Computed values

Compound & System & Theory & Remark & Result \\
\hline
the reaction CHCHO* → C2H2* + O* on Ru(10-15) & - & rev-vdW-DF2 & not checked against measurements & reaction energy (each species adsorbed separately) -1.10 eV \\
non-crystalline InGaZnO$_4$ & Zn atom (bonded to 5 O; 2.67 Å from the defect) at interstitial H (charge +1; as a hydroxyl; nearest metals Ga at 2.4 Å, Ga at 2.7 Å, Zn at 2.7 Å, Ga at 2.8 Å and Ga at 3.2 Å) & r2SCAN meta-GGA & such values missed their lab check; a learned potential made the glass; includes a lasting rearrangement of the glass & quadrupole coupling C_Q of ⁶⁷Zn -11.0 MHz; field-gradient asymmetry η 0.25 \\
amorphous SiO$_2$ with 4.1 OH per 100 Å² of surface & reaction Si(nBu)(OH)3 → C4H11O3Si* + H* (by O-H scission, opening one of the surface's Si-O bonds; Si(nBu)(OH)3 = butyltrihydroxysilane), 1.45 nm² periodic slab, gas held at 10 Pa & transition-state theory on rev-vdW-DF2//r2SCAN+rVV10 & this method missed its lab check on sticking probabilities; one patch of a glass that a learned potential made; the product can fall back, so it assumes a further step that takes 1 s; the slab has a lower form & log10 of the net rate per site in s⁻¹, ignoring competing reactions (150 °C) 0.4; log10 of the net rate per site in s⁻¹, ignoring competing reactions (250 °C) -2.5; log10 of the net rate per site in s⁻¹, ignoring competing reactions (350 °C) -4.6; log10 of the net rate per site in s⁻¹, ignoring competing reactions (450 °C) -6.2 \\
hydroxyl-covered monoclinic HfO$_2$($\bar{1}$11) with OH densities of 2.3 nm⁻² (terminal) and 2.3 nm⁻² (bridging) & C atom (in C8H8O2Ru; bonded to O and Ru; one of 2 alike) of the adsorbed product of the step Ru(chd)(CO)3 → Ru(chd)(CO)2* + CO (chd = 1,3-cyclohexadiene), at a coverage of 0.76/nm² & r2SCAN+rVV10 & the product may have lower forms & bond length C-O 1.15 Å; bond length C-Ru 1.88 Å; height above the adsorbate-free surface's top heavy atom 2.7 Å \\
Si & C$_{Si}$-V$_{Si}$, charge -2, atom: Si with 1 C at 1.86 Å and 3 Si at 2.37 to 2.41 Å, 1.9 Å from the defect & r2SCAN ΔSCF & such values missed their lab check; the ground state's spin is unsure; one k-point can split like atoms by about 0.3 eV; the frozen core may make Si's shifts 10 to 20% too large & core-level Si 2p binding-energy shift (relative to the perfect crystal) -0.27 eV; initial-state part of the Si 2p shift (relative to the perfect crystal) -0.35 eV; final-state (screening) part of the Si 2p shift (relative to the perfect crystal) 0.08 eV \\